Calculated properties

compound	case	functional	vertical offset of B above the highest atoms of the clean substrate [Å]	nearest B–Nb separation [Å]	Bader charge of the boron atom [e]
the transition state for diffusion of B into the Nb(110) surface	1.6 B atoms/nm², between its most stable site on the surface and that up to 2.15 Å deep	rev-vdW-DF2	-0.29	2.14	-1.15